Simulation summary

Formula & Symmetry & Case & Theory & Remark & Result \\
\hline
La/Na co-substituted Sr$_2$TiO$_4$ (Ruddlesden-Popper phase, 2 La and 2 Na replacing Sr in 4 f.u.) & - & lowest arrangement found, stress-free, space group Cmm2, the ideal Ruddlesden-Popper cell's axes a ≤ b & PBEsol on r2SCAN+rVV10 geometries & not checked against measurements & average BEC of Sr along a 2.36 e; mean Born charge of strontium in the b direction 2.35 e; mean Sr Born charge Z* parallel to the c axis 2.69 e; average BEC of Ti along a 6.55 e; mean Born charge of titanium in the b direction 6.53 e; mean Ti Born charge Z* parallel to the c axis 4.67 e \\
SiH3(NMe2) adsorbed on bare Cu(100) & - & coverage 0.99 per nm², intact & r2SCAN+rVV10 & - & Q$_{Bader}$(adsorbate), net -0.24 e; adsorption-induced work function change -0.62 eV \\
ZnInGaO$_4$ & #160 & Gd$_{Ga}$ & HSE06 hybrid DFT & - & nearest-neighbour Gd–O distance, charge state 0 2.14 Å; off-center displacement of Gd (charge state 0) 0.06 Å \\
a shorted capacitor of wurtzite GaN (0001) between W(110) electrodes & - & 8 cation planes thick, bcc W strained to fit the film, single domain & r2SCAN+rVV10 & not checked against measurements & mean out-of-plane polar cation–anion displacement δ$_z$ in the bulk crystal 0.64 Å \\